{"formula": "Hf4TiS6Se4", "sg": "P3m1", "xc": "HSE06+D3(BJ)", "remark": "doubtful: it includes the strain energy of another functional's geometry", "formation energy per atom [eV per atom]": -1.67}